compound, space group, system, functional, remark, result
Ti3HfSi4, Pm, -, DFT-PBEsol, -, d_min(Ti–first shell) 2.544 angstrom; longest Ti–neighbour distance in the first coordination sphere 2.815 angstrom
Nb2TiN3, C2/m, -, DFT-PBE, -, d_min(Ti–first shell) 2.101 angstrom; longest Ti–neighbour distance in the first coordination sphere 2.143 angstrom
SnTiS4, Pc, -, DFT-PBEsol, -, d_min(Ti–first shell) 2.382 angstrom; longest Ti–neighbour distance in the first coordination sphere 2.665 angstrom
TiSiO4, C2, -, DFT-PBE, -, d_min(Ti–first shell) 1.812 angstrom; longest Ti–neighbour distance in the first coordination sphere 1.817 angstrom
Ti3ZrSi4, Pm, -, DFT-PBEsol, -, d_min(Ti–first shell) 2.548 angstrom; longest Ti–neighbour distance in the first coordination sphere 2.832 angstrom
tetragonal TiPbO3, P4mm, "+4.5% uniaxial strain along [110], other dimensions held", DFT-PBEsol, doubtful, d_min(Ti–first shell) 1.761 angstrom
Ti2GeSi3, P2/c, -, DFT-PBEsol, -, d_min(Ti–first shell) 2.551 angstrom; longest Ti–neighbour distance in the first coordination sphere 3.244 angstrom
PtIrTi2Si4, Pm, -, DFT (LDA), -, d_min(Ti–first shell) 2.586 angstrom; longest Ti–neighbour distance in the first coordination sphere 3.078 angstrom
TiHf3N4, P21/m, -, DFT-PBEsol, -, d_min(Ti–first shell) 2.132 angstrom; longest Ti–neighbour distance in the first coordination sphere 2.245 angstrom
NiMoTi2Si4, Pm, -, DFT-PBEsol, -, d_min(Ti–first shell) 2.502 angstrom; longest Ti–neighbour distance in the first coordination sphere 2.795 angstrom
HfTiO4, P2/c, -, DFT-PBE, -, d_min(Ti–first shell) 1.899 angstrom; longest Ti–neighbour distance in the first coordination sphere 2.096 angstrom
Ti2NbVN4, C2/m, -, DFT-PBEsol, -, d_min(Ti–first shell) 2.033 angstrom; longest Ti–neighbour distance in the first coordination sphere 2.165 angstrom
V3Ti2HfN6, C2/m, -, DFT-r2SCAN, -, d_min(Ti–first shell) 2.064 angstrom; longest Ti–neighbour distance in the first coordination sphere 2.164 angstrom
VTiNb2O8, Cm, -, DFT (LDA), -, d_min(Ti–first shell) 1.758 angstrom; longest Ti–neighbour distance in the first coordination sphere 2.285 angstrom
HfTiV2Si4, Pm, -, DFT-PBEsol, -, d_min(Ti–first shell) 2.581 angstrom; longest Ti–neighbour distance in the first coordination sphere 2.800 angstrom
Ti3NbO8, P2/m, -, DFT-PBEsol, -, d_min(Ti–first shell) 1.931 angstrom; longest Ti–neighbour distance in the first coordination sphere 2.010 angstrom